Calculated properties

* a Si dangling bond (backed by two O and one Si) with added F near the interface of SiO2 on Si0.75Ge0.25(110) strained to Si, 1.4 Å into the amorphous SiO2 from interface 1: HISS (remark: one site in one model; shallow levels aren't counted; a lower structure may be missing) stable charge across the gap of Si0.75Ge0.25 0.00 e
* Si dangling bond (backed by two Ge and one O) with added H near the interface of HfO2/SiO2 on Si0.75Ge0.25(001) strained to Si, 0.4-Å depth in Si₀.₇₅Ge₀.₂₅ relative to interface 4, where the lower (001) face of Si₀.₇₅Ge₀.₂₅ meets SiO₂: HSE06 (remark: one site in one model; shallow levels aren't counted; a lower structure may be missing) stable charge across the gap of Si0.75Ge0.25 0.00 e